Computed values

r2SCAN+rVV10 gives AlMe2(OiPr) adsorbed on hydroxylated monoclinic ZrO2(-111), with 4.5 bridging OH per nm² (intact molecule, surface coverage 0.75 nm^-2) (remark: a bond of the surface opens) a surface deformation energy of 0.84 eV, a distortion energy of the adsorbate, E$_{dist}$,ads of 1.10 eV, an interaction energy of the deformed adsorbate and surface of -5.09 eV and a change in nonlocal dispersion energy on adsorption of -0.55 eV. r2SCAN+rVV10 gives atomic O adsorbed on GaAs(100)-(2×2), ending in As-S pairs (coverage of 0.78 nm⁻²) (remark: a bond of the surface opens) a surface deformation energy of 0.91 eV, an interaction energy of the deformed adsorbate and surface of -5.89 eV, a change in nonlocal dispersion energy on adsorption of -0.06 eV, a change in zero-point vibrational energy on adsorption of 0.08 eV and a highest harmonic vibrational frequency of the adsorbate of 801 1/cm. r2SCAN+rVV10 predicts that B$_{2}$H$_{6}$ on the rutile SnO$_{2}$(110) facet, hydroxylated with 4.7 terminal and 4.7 bridging OH per nm² (intact molecule, surface coverage 0.78 nm^-2) has a surface deformation energy of 0.01 eV, a distortion energy of the adsorbate, E$_{dist}$,ads of 0.00 eV, an interaction energy of the deformed adsorbate and surface of -0.31 eV and a change in nonlocal dispersion energy on adsorption of -0.17 eV. r2SCAN+rVV10 predicts that Pt(acac)2 adsorbed on hydroxylated α-Al$_{2}$O$_{3}$(0001), with 15.3 bridging OH per nm² (intact molecule, surface coverage 0.73 nm^-2) has a surface deformation energy of 0.09 eV, a distortion energy of the adsorbate, E$_{dist}$,ads of 0.05 eV, an interaction energy of the deformed adsorbate and surface of -1.75 eV and a change in nonlocal dispersion energy on adsorption of -0.91 eV. r2SCAN+rVV10 gives PhSH adsorbed on bare Cu2O(111) (coverage 0.81 per nm², intact) a surface deformation energy of 0.38 eV, a distortion energy of the adsorbate, E$_{dist}$,ads of 0.02 eV, an interaction energy of the deformed adsorbate and surface of -2.20 eV and a change in nonlocal dispersion energy on adsorption of -0.51 eV. r2SCAN+rVV10 predicts that atomic F adsorbed on Si(100)-(2×1), with one Br on each dimer atom (coverage of 0.85 nm⁻²) (remark: a bond of the surface opens) has a surface deformation energy of 2.12 eV, an interaction energy of the deformed adsorbate and surface of -5.78 eV, a change in nonlocal dispersion energy on adsorption of -0.10 eV, a change in zero-point vibrational energy on adsorption of 0.06 eV and a highest harmonic vibrational frequency of the adsorbate of 799 1/cm. r2SCAN+rVV10 gives SiH$_{2}$I$_{2}$ adsorbed on TiN(111) with O occupying all sites of the next N layer (intact molecule, surface coverage 1.08 nm^-2) (remark: an idealized termination) a surface deformation energy of 0.00 eV, a distortion energy of the adsorbate, E$_{dist}$,ads of 0.00 eV, an interaction energy of the deformed adsorbate and surface of -0.46 eV, a change in nonlocal dispersion energy on adsorption of -0.37 eV, a change in zero-point vibrational energy on adsorption of 0.01 eV and a highest harmonic vibrational frequency of the adsorbate of 2261 1/cm. r2SCAN+rVV10 predicts that AlMe2Cl adsorbed on W(110), with half a layer of O in threefold hollows (2×1) (intact molecule, surface coverage 0.88 nm^-2) (remark: at best metastable, as a reacted form is lower in r2SCAN+rVV10) has a surface deformation energy of 0.29 eV, a distortion energy of the adsorbate, E$_{dist}$,ads of 0.97 eV, an interaction energy of the deformed adsorbate and surface of -3.15 eV and a change in nonlocal dispersion energy on adsorption of -0.51 eV.